Simulation summary

compound  space group  functional  result
ordered Ca₀.₅Sr₀.₅SnO₃  P4/mmm, #123  GGA-PBEsol  ΔH_f -2.25 eV/atom
Se2 Te2 Ti1 W1  P6̄m2, #187  r²SCAN+D3(BJ)  average volume per atom 23.6 Å3/atom